DFT results

Q: What does DFT (PBEsol) give for orthorhombic ordered Ta$_{0.5}$Nb$_{0.5}$P (space group Pmm2, orthorhombic)?
A: The mean atomic volume is 15.5 A^3/atom.

Q: What does GLLB-SC give for CdZn3S3Se (space group Pm)?
A: The calculated minimum direct band gap is 2.891 eV.

Task: estimate the PBEsol+D3(BJ) result for tetragonal ordered Ga$_{0.25}$Al$_{0.75}$N (space group P$\bar{4}$m2, tetragonal) (remark: doubtful).
Answer: harmonic mean of the directional hole effective masses 0.629 m_e

Q: What does DFT (r2SCAN) give for vanadium(IV) oxide(R) (ferromagnetic (110) planes stacked antiferromagnetically)?
A: The total magnetic moment per atom is 0.00 Bohr magnetons per atom.

Q: What does DFT (PBEsol) give for tetragonal Ba$_{3}$ZrTi$_{2}$Se$_{9}$ (space group P4mm, tetragonal) ((100) in-plane biaxial strain of -1.2%)?
A: The mean atomic volume is 25.7 A^3/atom.

Task: estimate the EAM (force field) result for trigonal TiMo$_{3}$Fe$_{8}$ (space group P3m1, trigonal) (-0.5% strain applied along the [0001] axis).
Answer: energy relative to the unstrained structure 0.248 meV atom⁻¹ and σ$_{uniaxial}$ (tensile > 0) -1.189 GPa

Q: What does DFT (PBE) give for orthorhombic ErCr$_{2}$Ga$_{3}$ (space group Cmcm, orthorhombic)?
A: The length of lattice vector a is 9.526 Å, the unit-cell parameter b is 8.442 Å and the unit cell dimension c is 5.095 Å.

Q: What does TPSS give for cubic LiPtAuGa (space group F$\bar{4}$3m, cubic)?
A: The enthalpy of formation is -0.43 eV atom⁻¹.